DFT results

r²SCAN+rVV10 gives C$_{16}$H$_{12}$O$_{5}$S (#2) a principal component of the electric field gradient at the sulfur site of 1.20 ×10²¹ V/m², an EFG asymmetry (S) of 0.55, an unsigned quadrupole coupling constant (QCC) of S of 2.01 MHz and a position of the highest-frequency peak in the sulfur NQR spectrum of 1.05 MHz.

DFT-HSE06 predicts that KSb(NO$_{3}$)F$_{3}$ (#61) has a theoretical bandgap energy of 4.75 eV.

r²SCAN+rVV10 predicts that La$_{4}$FeBi$_{2}$ (#139) has a La-5d N(E$_{F}$) per eV per La atom of 0.79, a La-4f N(E$_{F}$) per eV per La atom of 0.10, a Fe-3d N(E$_{F}$) per eV per Fe atom of 0.52, a Bi-6s N(E$_{F}$) per eV per Bi atom of 0.009 and a Bi-6p N(E$_{F}$) per eV per Bi atom of 0.094.

DFT-r2SCAN gives Zr$_{6}$RhIn$_{2}$ (#189) an E$_{form}$ of -0.43 eV/atom.